Calculated properties

* amorphous In-Ga-Zn oxide (In:Ga:Zn = 2:3:1), O atom (neighbours Ga at 1.95 Å (which has 5 O), In at 2.18 Å (6 O), In at 2.18 Å (6 O), In at 2.32 Å (5 O)), defect-free, quenched sample 4: DFT (r2SCAN) (remark: not checked against measurements; a learned potential made the glass) initial-state chemical shift of the O 1s binding energy from its mean in the defect-free film -0.39 eV